In₃Al₂PSb₄ (C2) was studied in r²SCAN, where its mean distance from the P site to its 4 nearest neighbours equals 2.497 Å.
thortveitite-type Mg₂P₂O₇ was studied in GGA-PBEsol, where its mean distance from the P site to its 4 nearest neighbours equals 1.543 Å.